Calculated properties

Within r2SCAN, Ca₅In₂Sn (I4/mcm, #140) is found to have a distance between nearest indium atoms of 2.84 Å, a d_NN(Ca–In) of 3.21 Å and a d_NN(Ca–Sn) of 3.47 Å.